Computed values

Crystal	Space group	System	Method	Result
KCo3Al6P2	P4mm	no spin	r²SCAN	mass density 3.69 g/cm3; cohesive energy Ec 4.13 eV atom⁻¹; total DOS at the Fermi energy 0.142 per eV per atom
Cd6Si2As5I5	C2	-	r2SCAN+rVV10	mass density 5.33 g/cm3; ΔE vs. competing phases 19 meV per atom; cohesive energy Ec 2.62 eV atom⁻¹